reaction Rh(acac)(cod)* → Rh(acac)* + cod* on Rh(111) precovered with 5.1 H per nm², 1.57 nm² cell, acac: acetylacetonate, cod: 1,5-cyclooctadiene / harmonic transition-state theory on RPBE//rev-vdW-DF2 (remark: any barrier to entering the layer is left out; only an estimate, as no saddle converged; may be too fast, as any rise to the separated fragments isn't counted) / log10 γ (reaction probability per gas-phase collision with the surface, no blocking by the layer, 300 °C) -24.1
loss of one F atom from adsorbed IrF6 to the Ir(211) surface, leaving IrF5* and F*, at a CO precoverage of 7.3 per nm², 1.09 nm² surface supercell / harmonic transition-state theory on RPBE//rev-vdW-DF2 (remark: the layer has a lower arrangement that the search missed; the barrier may be too high, as the path starts above the reactants' lowest state; the layer rearranges into a higher form than its reference, and a lower one may exist; any barrier to entering the layer is left out; may be too fast, as any rise to the separated fragments isn't counted) / log10 γ (reaction probability per gas-phase collision with the surface, no blocking by the layer, 300 °C) -5.9
reaction HI* → H* + I* on Mo(110) precovered with 1.1 PhMe per nm², 1.75 nm² surface supercell / harmonic transition-state theory on r2SCAN+rVV10//rev-vdW-DF2 (remark: the same calculation in rev-vdW-DF2 missed its lab check on clean surfaces' barriers; any barrier to entering the layer is left out) / log10 γ (reaction probability per gas-phase collision with the surface, no blocking by the layer, 300 °C) 0.0
the reaction CH3OH* → CH2OH* + H* on Ru(0001) precovered with 5.9 CO per nm², 1.02 nm² cell / harmonic transition-state theory on RPBE//rev-vdW-DF2 (remark: any barrier to entering the layer is left out) / log10 γ (reaction probability per gas-phase collision with the surface, no blocking by the layer, 300 °C) -12.4